Simulation summary

Formula  Method  Remark  Separation energy [J m⁻²]
twin boundary on (32-51) in hcp Zr  DFT-PBEsol  not checked against measurements; may depend on the cell's size  3.16